PET-OMat-S (machine-learned potential) gives MnO (space group P42/mmc) (remark: not the ground state) a lowest optical phonon at the zone centre (negative if imaginary) of 100.6 cm⁻¹.

CHGNet 0.3.0 (machine-learned potential) gives Cu₃InO₂ (space group R3̄m) (+3.6% biaxial strain in the (0001) plane) (remark: without LO-TO splitting) a highest zone-center phonon of 499 cm-1.

PBEsol predicts that Ba₃GeS₄ (space group Pm3̄m) (remark: without LO-TO splitting) has a highest zone-center phonon of 213 cm-1.

WC predicts that ZrNF (space group F-43m) has a volume of 11.5 Å³/atom.

PBEsol gives Ni₅Ge₃ (space group C2/c) (at 15 GPa) a density of states within about 0.4 eV of the Fermi level of 0.494 states/eV per atom.

PBEsol predicts that an atomically thin sheet of MoNbHfS₆ has a density of states within about 0.2 eV of the Fermi level of 0.556 states/eV per atom.

LDA gives Ni₃PtGeSi₃ (space group Pm) (+1.5% uniaxial strain along [100]) a density of states within about 0.2 eV of the Fermi level of 0.285 states/eV per atom and a uniaxial stress, positive in tension of 3.100 GPa.

PBEsol predicts that Mg₅S₃SeTe (space group Imm2) has an electron effective mass of 0.23 m_e.

PBE+D3(BJ) gives ReW₂TaSe₈ (space group Pmm2) (+1.6% uniaxial strain along [001]) a lattice constant a of 3.315 Å, a lattice constant b of 12.44 Å, a lattice constant c of 5.822 Å, a density of 9.452 g/cm³, a mean distance to the nearest neighbour of 2.537 Å and a shortest distance from Se to its first shell of neighbours of 2.518 Å.

rSCAN gives ScLaO₃ (space group P3m1) (at 4 GPa) (remark: doubtful) a hole mass (harmonic mean over directions) of 1.979 m_e.

r2SCAN predicts that PtPdGeSi (space group Pm) (on the lattice of PdNiGeSi) has a calculated band gap of 0.00 eV.

PBEsol predicts that double perovskite Cs2NaScCl6 (space group Fm-3m) has a bulk modulus of 23 GPa.